Calculated properties

Compound, Space group, Functional, Result
LaW2Al4, I4/mmm, optB88-vdW, volume 18.2 Å³/atom
BeHgS2, P-4m2, PBEsol, electron effective mass 0.16 m_e